Calculated properties

According to PBEsol0, Mg2Pb3S5 [R-3m] (+2% uniaxial strain along [1-100], other dimensions held) has a calculated band gap of 1.3 eV.

At the optB86b-vdW level, Ga4Al3PAs6 [R3m] (-1.5% uniaxial strain along [0001]) shows a calculated band gap of 0.8 eV.

At the PBEsol+D3 level, Mg2Si2P3Bi [C2] shows a calculated band gap of 0.8 eV.

According to SCAN+rVV10, Ca4PCl5 [C2/m] (+2% uniaxial strain along [100], other dimensions held) has a calculated band gap of 2.3 eV.

According to DFT-LDA, NbWSnP [Imm2] has a calculated band gap of 0.0 eV.

According to HSE06 hybrid DFT, CuIn2AsSe2 [I-4m2] has a calculated band gap of 0.5 eV.

According to HSE06 hybrid DFT, Pb3C2Ge [Cm] has a calculated band gap of 0.0 eV.

At the HSE06+D3 level, SiH3I [Pmn21] shows a calculated band gap of 4.8 eV.